Q: What does r2SCAN meta-GGA give for the P_As defect (site 1 of 3) in CuGe3As4 (Pmn2_1) (1 in 16) (remark: doubtful: the k-mesh, or the interpolation on it, may be too coarse)?
A: The lattice parameter along the a axis is 8.393 angstrom, the unit-cell edge length b is 6.610 angstrom and the unit cell dimension c is 6.418 angstrom.

Q: What does r2SCAN meta-GGA give for La3Se2S (P-3m1)?
A: The lattice parameter along the a axis is 4.256 angstrom and the unit cell dimension c is 10.48 angstrom.

Task: estimate the r2SCAN meta-GGA result for the Sb_As defect in Zr2ScAs (Cmcm) (1 in 6).
Answer: lattice parameter along the a axis 3.626 angstrom, unit-cell edge length b 10.70 angstrom, unit cell dimension c 8.843 angstrom, average distance from the dopant site to its 9 nearest neighbors 2.938 angstrom and change in cell volume per atom 1.918 %

Q: What does r2SCAN meta-GGA give for Cd substituting for In in InGa2Al3As6 (Pmm2) (1 in 4)?
A: The lattice parameter along the a axis is 4.038 angstrom, the unit-cell edge length b is 12.20 angstrom, the unit cell dimension c is 5.764 angstrom, the average distance from the dopant site to its 4 nearest neighbors is 2.599 angstrom and the change in cell volume per atom is -0.136 %.

Task: estimate the r2SCAN meta-GGA result for BaBr2F8 (I-4).
Answer: lattice parameter along the a axis 9.678 angstrom and unit cell dimension c 8.006 angstrom

Task: estimate the r2SCAN meta-GGA result for Ag substituting for Pt in CoPt4 (C2/m) (1 in 24).
Answer: lattice parameter along the a axis 8.692 angstrom, unit-cell edge length b 3.901 angstrom, unit cell dimension c 6.140 angstrom, average distance from the dopant site to its 12 nearest neighbors 2.777 angstrom and change in cell volume per atom 0.350 %

Task: estimate the r2SCAN meta-GGA result for NiIrSi4 (R-3m).
Answer: lattice parameter along the a axis 3.917 angstrom, unit cell dimension c 19.22 angstrom, crystal density 7.087 g/cm3, mean NN distance 2.362 angstrom and shortest interatomic distance d_min 2.329 angstrom

Q: What does DFT (PBEsol) give for the Fe_Co defect (next to 2 Cu and 6 Sn) in Sn6Cu3AuCo2 (P312) (1 in 6)?
A: The lattice parameter along the a axis is 7.044 angstrom, the unit cell dimension c is 5.112 angstrom, the average distance from the dopant site to its 8 nearest neighbors is 2.574 angstrom and the change in cell volume per atom is 0.255 %.

Q: What does HSE06+D3 give for the Y_In defect (site 2 of 2) in epsilon-indium monoselenide (1 in 16)?
A: The lattice parameter along the a axis is 4.053 angstrom, the unit cell dimension c is 17.18 angstrom, the average distance from the dopant site to its 4 nearest neighbors is 2.788 angstrom and the change in cell volume per atom is 1.411 %.

Q: What does DFT (PBEsol) give for B1 cerium antimonide?
A: The lattice parameter along the a axis is 6.263 angstrom, the crystal density is 7.079 g/cm3, the mean NN distance is 3.132 angstrom and the shortest interatomic distance d_min is 3.132 angstrom.
When it is measured, a = 6.4 Å (NaCl type (B1)).

Task: estimate the r2SCAN meta-GGA result for Bi substituting for Se in a sheet of NbWS3Se (1 in 6).
Answer: lattice parameter along the a axis 3.295 angstrom, unit-cell edge length b 5.707 angstrom, thickness excluding van der Waals radii 3.842 angstrom, average distance from the dopant site to its 3 nearest neighbors 2.960 angstrom and change in the in-plane area per atom -1.032 %

Task: estimate the r2SCAN meta-GGA result for In3Y5 (C2/c).
Answer: lattice parameter along the a axis 13.66 angstrom, unit-cell edge length b 12.24 angstrom and unit cell dimension c 6.069 angstrom

Task: estimate the r2SCAN meta-GGA result for the Pb_In defect in In2Cu3Pd3 (Pmmm) (1 in 8).
Answer: lattice parameter along the a axis 3.965 angstrom, unit-cell edge length b 3.969 angstrom, unit cell dimension c 7.653 angstrom, average distance from the dopant site to its 12 nearest neighbors 2.812 angstrom and change in cell volume per atom 0.888 %

Task: estimate the r2SCAN meta-GGA result for Rh substituting for Co in CoCuO3 (R-3) (1 in 8).
Answer: lattice parameter along the a axis 4.868 angstrom, unit cell dimension c 13.33 angstrom, average distance from the dopant site to its 6 nearest neighbors 1.972 angstrom and change in cell volume per atom 1.805 %

Task: estimate the DFT (PBEsol) result for Ni2CuAgRu2 (Pm).
Answer: lattice parameter along the a axis 2.550 angstrom, unit-cell edge length b 4.341 angstrom, unit cell dimension c 7.038 angstrom, crystal density 10.64 g/cm3, mean NN distance 2.528 angstrom and Cu–neighbour distance averaged over the 12 closest atoms 2.587 angstrom

Q: What does HSE06 hybrid DFT give for In2CuAgTe4 (I-42m)?
A: The lattice parameter along the a axis is 6.365 angstrom, the unit cell dimension c is 12.74 angstrom, the crystal density is 5.862 g/cm3, the mean NN distance is 2.683 angstrom and the shortest interatomic distance d_min is 2.606 angstrom.

Q: What does r2SCAN meta-GGA give for the Re_Pb defect in rock-salt lead telluride (3.7% Re)?
A: The lattice parameter along the a axis is 6.500 angstrom, the average distance from the dopant site to its 6 nearest neighbors is 2.787 angstrom and the change in cell volume per atom is -1.585 %.

Q: What does r²SCAN+D3(BJ) give for the Sb_Ti defect in SnTiSe4 (P-3m1) (1 in 6)?
A: The lattice parameter along the a axis is 3.735 angstrom, the unit cell dimension c is 24.40 angstrom, the average distance from the dopant site to its 6 nearest neighbors is 2.731 angstrom and the change in cell volume per atom is 1.510 %.

Q: What does r2SCAN meta-GGA give for MoTa2 (I4/mmm)?
A: The lattice parameter along the a axis is 3.230 angstrom and the unit cell dimension c is 9.840 angstrom.

Q: What does DFT (PBEsol) give for Pt3Fe2 (Fdd2)?
A: The lattice parameter along the a axis is 9.218 angstrom, the unit-cell edge length b is 12.94 angstrom, the unit cell dimension c is 4.698 angstrom, the crystal density is 16.52 g/cm3, the mean NN distance is 2.546 angstrom and the shortest interatomic distance d_min is 2.532 angstrom.

Q: What does r2SCAN meta-GGA give for the Al_Sn defect in PtSn3S7Te (R3m) (1 in 6)?
A: The lattice parameter along the a axis is 7.532 angstrom, the unit cell dimension c is 17.46 angstrom, the average distance from the dopant site to its 6 nearest neighbors is 2.514 angstrom and the change in cell volume per atom is -3.186 %.

Task: estimate the HSE06 hybrid DFT result for N substituting for O (next to 2 Nb and 1 V) in VNbO4 (P2/c) (1 in 16).
Answer: lattice parameter along the a axis 4.637 angstrom, unit-cell edge length b 5.581 angstrom, unit cell dimension c 5.007 angstrom, average distance from the dopant site to its 3 nearest neighbors 2.001 angstrom and change in cell volume per atom -0.185 %

Q: What does r2SCAN meta-GGA give for the Sn_Nb defect in NbSc3O (R-3m) (1 in 7)?
A: The lattice parameter along the a axis is 6.273 angstrom, the unit cell dimension c is 7.690 angstrom, the average distance from the dopant site to its 12 nearest neighbors is 3.190 angstrom and the change in cell volume per atom is 0.790 %.

Task: estimate the r2SCAN meta-GGA result for SnAgScS4 (Imma).
Answer: lattice parameter along the a axis 7.580 angstrom, unit-cell edge length b 7.641 angstrom and unit cell dimension c 10.77 angstrom